Simulation summary

the gas-phase ion-pair formation e⁻ + RhCp(C2Me2) → Rh(C2Me2)⁺ + Cp⁻ + e⁻, C2Me2: 2-butyne
functional: ωB97M-V//ωB97X-D3(BJ)
remark: not checked against measurements; a ground state's spin is unsure
0 K thermochemical threshold energy: 8.75 eV

amorphous InGaZnO4, O atom (bonded to 2 Ga and 1 Zn; 3.54 Å from the defect) at an O vacancy (charge 0; the missing O was bonded to 1 In, 1 Ga and 2 Zn; nearest metals In at 1.7 Å, Zn at 1.9 Å, Zn at 2.1 Å, Ga at 2.6 Å and In at 3.3 Å)
functional: DFT (r2SCAN)
remark: not checked against measurements; a learned potential made the glass; with the core hole its sign may differ
O 1s binding energy shift without final-state effects, relative to the O average in the defect-free film: -0.44 eV
O 1s binding energy shift without final-state effects, relative to the same atom in the absence of the defect: -0.05 eV

hydroxylated α-cristobalite SiO2(101) (4.9 OH/nm², single silanols), etch step (*O)3SiF + HCl(g) + H2O(g) → (*O)2SiClF + *OH + H2O(g) (HCl breaking the Si-O back bond, with H2O as the proton's relay), 1.63 nm² surface cell
functional: transition-state theory on HSE06-D3(BJ)//r2SCAN+rVV10
remark: r2SCAN+rVV10 missed its lab check on barriers; a lower adsorbed state, with the proton already passed, may exist; the products lie above the transition state
log10 of the rate constant in s⁻¹ for reaction from the adsorbed state at 25 °C: -16.2
log10 of the rate constant in s⁻¹ for reaction from the adsorbed state at 250 °C: -3.7
log10 of the rate constant in s⁻¹ for reaction from the adsorbed state at 600 °C: 2.9

atomic Ni adsorbed on Al/Ni-terminated NiAl(110) precovered with 12.8 Al per nm², surface cell area 0.94 nm²
functional: rev-vdW-DF2
shortest interfacial Ni–Al bond, adsorbate Ni to surface Al: 2.50 Å

gaseous AlMe2(NSi2H6), name: (disilylamido)dimethylaluminium
functional: ωB97M-V without VV10//ωB97X-D3(BJ)
remark: not checked against measurements
static isotropic electronic polarizability α_iso: 16.3 Å3

surface reaction Mo(NH2)F5(ads) + H(ads) → Mo(NH2)F4(ads) + HF(ads) on Mo/N-terminated β-Mo2N(001)
functional: r2SCAN+rVV10//rev-vdW-DF2
remark: this method puts whole depositions too far uphill; may include the slab's own magnetism
ΔE of reaction with adsorbates at infinite separation: -0.78 eV

single Cu adatom on the Ru_0.75Mg_0.25 top layer of Ru(0001)
functional: DFT-PBEsol
remark: the same calculation in r2SCAN+rVV10 missed its lab check on metal adatoms; the added element's arrangement is assumed
atomic adsorption energy with respect to the isolated atom (negative means binding): -3.765 eV

gas-phase WHCl2 fragmenting into WCl2 and atomic hydrogen
functional: CCSD(T)//ωB97X-D3(BJ)
remark: not checked against measurements; a ground state's spin is unsure
bond dissociation energy at 0 K: 2.95 eV

the gas-phase ion-pair formation e⁻ + WHCl → WCl⁺ + H⁻ + e⁻
functional: B2GP-PLYP-D3(BJ)//ωB97X-D3(BJ)
remark: not checked against measurements
0 K thermochemical threshold energy: 10.30 eV

halite-structured Al0.75Sc0.25N with a cation-site Be occupancy of 6.25% and compensating nitrogen vacancies making up 2.08% of the N sublattice, fully relaxed, single Al33Sc12Be3N47 SQS
functional: r2SCAN+rVV10
V per cation: 18.14 Å3

monoclinic Al7BN8 in No. 8, P-on-B substitution, alloy with an ordered atomic arrangement
functional: DD-RSH-CAM
remark: this charge state isn't settled
closest phosphorus–nitrogen distance, charge state +2: 1.68 Å
off-center displacement of P (charge state +2): 0.04 Å
closest phosphorus–nitrogen distance, charge state 0: 1.75 Å
off-center displacement of P (charge state 0): 0.06 Å
closest phosphorus–nitrogen distance, charge state -2: 1.81 Å
off-center displacement of P (charge state -2): 0.50 Å

reaction H2* → 2 H* on Al-terminated θ-CuAl2(001)
functional: harmonic transition-state theory on RPBE//rev-vdW-DF2
log10(kf/s⁻¹) at 200 °C: 2.8
log10(kf/s⁻¹) at 300 °C: 4.0
log10(kf/s⁻¹) at 400 °C: 4.7
log10 of the backward rate constant in site⁻¹ s⁻¹ at 300 °C and unit coverages: 6.2
log10 of the reaction probability per gas-surface collision at 300 °C: -7.8

an adatom of Se on free-standing monolayer WSe2 (2H) under 2% biaxial tension
functional: r2SCAN+rVV10
q at EF = E_VBM + Eg/2: 0.00 e

clean Si(001)-2×1, with its top layer of Sb, reaction Bi (adatom) + Sb (top layer) → Bi (top layer) + Sb (adatom) (incorporation of an adatom), 2.36 nm² cell
functional: HSE06-D3(BJ)//r2SCAN+rVV10
remark: not checked against measurements; includes a rearrangement of the surface
ΔE_inc (negative if favourable): 0.20 eV

the gas-phase dissociative electron attachment e⁻ + GaMe3(OH2) → GaMe2(OH2) + CH3⁻
functional: r2SCAN-D4//ωB97X-D3(BJ)
remark: not checked against measurements
0 K thermochemical threshold energy: 3.19 eV

RuAl(110) (clean surface), surface Al atom (bonded to 6 Ru and 3 Al, and to Co of the adsorbate; level with the adsorbate-free surface's top heavy atom) beside intact adsorbed CoCp(CO)2, surface coverage 1.00 nm⁻²
functional: r2SCAN ΔSCF on r2SCAN+rVV10 geometries
remark: its lab check passed, but had no case like this
Al 2p3/2 BE shift from the substrate signal: 0.18 eV
ΔBE_initial(Al 2p3/2) vs. substrate peak: 0.32 eV
final-state contribution to the Al 2p3/2 core-level shift relative to the substrate peak: -0.14 eV

the reactant complex of the gas-phase ligand exchange SiH(CH3)3 + AlH3 → SiH2(CH3)2 + AlH2(CH3), singlet
functional: ωB97X-D3(BJ)
distance between the Al and C atoms that become bonded in the reaction: 3.45 Å
aluminum-carbon bond order from Mayer analysis for the bond that the reaction forms: 0.00

aqueous-phase [La(NO3)(H2O)7]2+, square antiprismatic, singlet, ligand bound by 1 O; ligand, in any protonation state: nitrate
functional: B3LYP-D4/C-PCM with 12 explicit outer waters
avg. d(La–O_ligand): 2.692 Å
average La–OH₂ bond length: 2.624 Å
number of hydrogen bonds donated to outer-sphere water molecules: 12
H-bond count with outer waters (solute as acceptor): 4

Si, defect pair of F at an interstitial site and substitutional Pt, charge state -1
functional: DFT (r2SCAN)
remark: such values missed their lab check; one k-point can split like atoms by about 0.3 eV; the frozen core may make Si's shifts 10 to 20% too large
initial-state chemical shift of the silicon 2p binding energy, referenced to the perfect lattice, for the atom with the higher value of 2 distinct kinds lying 4.9 Å from the centre of the defect: -0.32 eV
initial-state ΔBE(Si 2p) vs. defect-free crystal (single atom at r = 6.0 Å from defect center): -0.43 eV

dissociative electron capture by gaseous Mo(C6H6)(CO)2 to form the Mo(CO)2⁻ anion and neutral C6H6
functional: B2GP-PLYP-D3(BJ)//ωB97X-D3(BJ)
remark: not checked against measurements
0 K thermochemical threshold energy: 1.94 eV

clean (110) surface of molybdenum, reaction [C5H7O2]* + Mo(NtBu)2(NMe2)2 → NMe2* + [C5H7O2]Mo(NtBu)2(NMe2)* (Mo(NtBu)2(NMe2)2 = bis(tert-butylimido)bis(dimethylamido)molybdenum) at a full inhibitor layer of acetylacetone (enol) (bound by Hacac → C5H7O2* + ½ H2; 3.3 per nm²), supercell area 1.54 nm², p_gas = 10 Pa
functional: transition-state theory on optB88-vdW//r2SCAN+rVV10
remark: not checked against measurements; from a constrained structure, not a true saddle; the final products' energy is unknown; with estimated vibrations
log10(net TOF / s⁻¹) at 150 °C, without competing reactions: -49.2
log10(net TOF / s⁻¹) at 250 °C, without competing reactions: -41.0
log10(net TOF / s⁻¹) at 350 °C, without competing reactions: -35.5

gaseous MoCl2(CO)3, name: tricarbonyldichloromolybdenum
functional: ωB97M-V//ωB97X-D3(BJ)
remark: a ground state's spin is unsure
Eel(S = 1) − Eel(S = 0): -0.08 eV

vacancy-compensated Co-doped Pca2₁ ZrO2, Co on 9.38% of cation sites and vacancies on 4.69% of O sites, zero stress, one Zr29Co3O61 SQS supercell, coherent switching path through the t-phase
functional: r2SCAN+rVV10
remark: not checked against measurements; the reversed state isn't stable
barrier to reach the tetragonal phase: 37.2 meV per formula unit

clean (100)-oriented TiN surface, reaction EtOH → OEt* + H* (by O-H scission, with the H going to the surface's N; EtOH = ethanol), 1.16 nm² supercell
functional: r2SCAN+rVV10
length of the new H-N bond in the product: 1.03 Å

hydrogenated amorphous silicon carbide (SiC:H) with 42% H (modelled as Si40C44H60), one NO molecule
functional: r2SCAN on r2SCAN+rVV10 geometries
remark: not checked against measurements; the glass is a bond-switching model; the search can miss sites where the gas takes an electron or reacts; for the intact gas, which may also react with the glass; in some cells the gas is partly an ion, which semilocal DFT favours, or the barrier is only a lower bound for its path, or a lower path may be missing, or what the saddle joins is unconfirmed, or the top is approximate, as no saddle converged
gas permeation barrier, taken as the maximum insertion energy along the easiest path through the glass with respect to the free gas (median of 5 supercells): 1.54 eV
median of ETS − E_min for diffusion over 5 cells (TS: highest point of the easiest path through the glass, min: lowest-energy site): 1.51 eV

LuNiSn4 in Cmmm, r2SCAN structure, axes a < c < b
functional: LAK
Fermi velocity averaged over the Fermi surface: 7.71 ×10⁵ m/s

stack of amorphous Al2O3 between W(110) electrodes with 6.2 extra O atoms/nm²
functional: DFT (r2SCAN)
remark: one small model of the interface
excess Bader electrons on the electrode per unit interface area: -7.56 per nm²

zinc-blende SiGe, vacant Ge site, an ordered alloy, charge -2, spin 1, about D2d symmetry, nucleus: Si with 4 Ge at 2.40 to 2.41 Å, 4.19 Å from the atom with the most spin, mean of 8 alike
functional: r2SCAN on HSE06 geometries
remark: a lower, rearranged state exists; the state is in doubt; the isotropic part lacks core polarization
²⁹Si a_iso: -6.93 MHz
anisotropic part b of the silicon-29 hyperfine interaction (where A∥ = a + 2b): -1.19 MHz

wurtzite AlN with Sc on 25% of the cation sites, (0001) film at +1% biaxial strain, one quasi-random Al36Sc12N48 cell, single domain
functional: DFT (LDA)
remark: not checked against measurements
stiffness coefficient C11: 319 GPa
stiffness coefficient C12: 149 GPa
stiffness coefficient C13: 135 GPa
stiffness coefficient C33: 203 GPa
stiffness coefficient C44: 111 GPa

clean (111) surface of copper, reaction [C2H5O]* + Hf(MeCp)2Me(OMe) → Me* + [C2H5O]Hf(MeCp)2(OMe) (Hf(MeCp)2Me(OMe) = methoxo(methyl)bis(methylcyclopentadienyl)hafnium) at a full inhibitor layer of ethanol (bound by EtOH → C2H5O* + ½ H2; 4.7 per nm²), 1.48 nm² supercell
functional: rev-vdW-DF2//r2SCAN+rVV10
remark: not checked against measurements; the separated products may be too high
energy of the separated products relative to the separated reactants: -0.33 eV

clean AlAs(110), band of the skeletal bend at C bonded to As and three C (mixed with the bend of AsH bonded to Al and C; bend of AsH bonded to three Al; the 2nd highest in wavenumber of 3 such; one mode per cell) at the reacting site after the step AsH2C(CH3)3(g) → AsHC(CH3)3* + H* (at two bonded surface atoms (bare Al and bare As)), 1.4 nm² cell
functional: rev-vdW-DF2
remark: the product may have lower forms
band position (harmonic approximation): 507 cm^-1

beta-Si3N4 in P63/m, As on N's site, charge -1, spin 1/2, on the N site with 3 Si at a mean 1.74 Å, about C1 symmetry, nucleus: Si with 4 N at 1.71 to 1.74 Å, 3.2 Å from the atom with the most spin
functional: DD-PBE0 on HSE06 geometries
remark: this charge is never the stable one
integrated spin magnetization in the atom's Voronoi volume: 0.034 electrons